DFT results

compound  symmetry  method  high-frequency dielectric constant ε_∞ (r2SCAN)
lithium barium nitride (LiBaN)  Pnma, No. 62  r²SCAN  7.09